First-principles data

Bi2NTi6 [P-3m1, No. 164] was studied in PET-OMAD-S (machine-learned potential), where its min. optical phonon freq. at Γ (imag. as negative) equals 83.14 1/cm.